First-principles data

Si–N bond rupture upon H3PO4 attack on the silicon nitride model compound Si(OH)3-NHSi(OH)3 in aqueous media, 3 further explicit waters, etchant at 1 mol/L, associative path / ωB97M-V/SMD//B3LYP-D4 (remark: this method missed its lab check) / relative Gibbs energy of intermediate 1 (adduct, 25 °C, separated reactants = 0): 16.1 kJ mol⁻¹ / second-intermediate free energy referenced to the free reactants (adduct, 25 °C): 19.7 kJ mol⁻¹ / Gibbs free energy change from the isolated reactants to the third transition state (coupled Si-N cleavage and H transfer) at 25 °C: 34.0 kJ mol⁻¹